Computed values

We ran r2SCAN on Ti substituting for Al at the (112)[1-10] symmetric tilt grain boundary in θ-CuAl2 (substituting on the most compressed Al site, one solute atom per 0.83 nm²) (remark: not checked against measurements) and found that its energy of the segregated solute minus that of the solute on a substitutional site in bulk CuAl₂ is 0.31 eV.